DFT results

Formula; Space group; Case; Functional; Minimum vertical separation between the two lowest conduction bands near the CBM (HSE06) [eV]
BaAg₂Se₂; P-3m1; carriers: electrons; a calculation of masses (PBEsol's bands fitted to HSE06's, without spin-orbit coupling); 1.51